Simulation summary

Calculations on BaBi2Ca2O7 (space group I4/mmm) with DFT (r2SCAN) yield a bulk modulus of 111 GPa.
Calculations on C5H4NO3PSn (space group P2_1/c) with r2SCAN+rVV10 yield a bulk modulus of 6 GPa.
Calculations on Nb3PtC (space group Cmcm) with DFT (r2SCAN) yield a bulk modulus of 234 GPa.
Calculations on I2InTl (space group Amm2) with r2SCAN+rVV10 yield a bulk modulus of 19 GPa.
Calculations on Ga2Pd4ScZr (space group P-6m2) with DFT (r2SCAN) yield a bulk modulus of 145 GPa.
Calculations on Mg2Pt2RhSc5 (space group P4/mbm) with DFT (r2SCAN) yield a bulk modulus of 93 GPa.
With r2SCAN+rVV10, we obtain for C14H10 (space group P2_1) a bulk modulus of 11 GPa.
Calculations on AlGe3Sr2Zn4 (space group P-4m2) with DFT (r2SCAN) yield a bulk modulus of 65 GPa.
Calculations on Sc4Mg3Rh (space group P4/mmm) with DFT (r2SCAN) yield a bulk modulus of 58 GPa.
With DFT (r2SCAN), we obtain for Fe2NiPt (space group P4/mmm) a bulk modulus of 201 GPa.
With DFT (r2SCAN), we obtain for Ga2RuZr6 (space group P-62m) a bulk modulus of 114 GPa.
Calculations on Tutton salt Rb2Mn(SO4)2·6H2O with r2SCAN+U yield a bulk modulus of 25 GPa.
Calculations on Al8La3Pd3 (space group Immm) with DFT (r2SCAN) yield a bulk modulus of 86 GPa.
With DFT (r2SCAN), we obtain for Sr2AgAu4Al3 (space group P-4m2) a bulk modulus of 78 GPa.
Calculations on Ga2Ni (space group I4/mmm) with DFT (r2SCAN) yield a bulk modulus of 123 GPa.
With DFT (r2SCAN), we obtain for TaTiW2 (space group F-43m) a bulk modulus of 231 GPa.
With r2SCAN+U+rVV10, we obtain for Br6MgMn2 (space group C2/m) a bulk modulus of 22 GPa.
With r2SCAN+rVV10, we obtain for C10H9ClO3 (space group P-1) a bulk modulus of 15 GPa.
Calculations on Al16Pt7Zr6 (space group Fm-3m) with DFT (r2SCAN) yield a bulk modulus of 159 GPa.
Calculations on BiPd (space group P6_3/mmc) with DFT (r2SCAN) yield a bulk modulus of 100 GPa.
Calculations on AgCuMgRh (space group F-43m) with DFT (r2SCAN) yield a bulk modulus of 130 GPa.
Calculations on CaMgPt2Si2 (space group P-3m1) with DFT (r2SCAN) yield a bulk modulus of 103 GPa.
Calculations on C28H32Br2CuN8O2 (space group P-1) with r2SCAN+rVV10 yield a bulk modulus of 15 GPa.
With r2SCAN+U, we obtain for NiO8V3 (space group C2) a bulk modulus of 2 GPa.